DFT results

Mg2Cd (space group C2/c)
functional: DFT (LDA)
energy of formation: -0.1 eV/atom

Mg2SnZn2Te5 (space group Imm2)
functional: DFT (LDA)
energy of formation: -0.4 eV/atom

Sc2GeC (space group R3m)
functional: DFT (PBEsol)
energy of formation: -0.7 eV/atom

YSc2GaN4 (space group Pmmm)
functional: AM05
remark: doubtful: it includes the strain energy of another functional's geometry
energy of formation: -1.4 eV/atom